According to r²SCAN+rVV10, NaC₇ (space group P2/m, No. 10) has a calculated VBM–CBM gap of 0.0 eV.